* wurtzite GaN, Fe-F pair (Fe<sub>Ga</sub>–F<sub>N</sub>), charge +2, spin 5/2, about Cs symmetry, nucleus: Ga with 4 N at 1.94 to 1.95 Å, 3.23 Å from the atom with the most spin: hybrid DFT (HSE06) (remark: the isotropic part lacks core polarization) isotropic ⁶⁹Ga hyperfine coupling a 7.10 MHz, axial ⁶⁹Ga hyperfine coupling b (A∥ = a + 2b) 1.51 MHz
* monoclinic Ga<sub>2</sub>O<sub>3</sub>, As on the Ga site, charge +1, spin 1/2, on the Ga site with 4 O at a mean 1.84 Å, about Cs symmetry, nucleus: Ga with 6 O at 1.91 to 2.10 Å, 3.52 Å from the atom with the most spin, mean of 2 alike: DD-PBE0 on HSE06 geometries (remark: this charge is never the stable one; the isotropic part lacks core polarization) isotropic ⁶⁹Ga hyperfine coupling a 24.4 MHz, axial ⁶⁹Ga hyperfine coupling b (A∥ = a + 2b) 2.45 MHz